DFT results

DFT (PBEsol) run on Cu2Pd3Ni (P-3m1, No. 164) finished: mean atomic volume = 13 Å³ per atom
DFT (r2SCAN) run on MoIn2O3 (P3, No. 143) finished: mean atomic volume = 15 Å³ per atom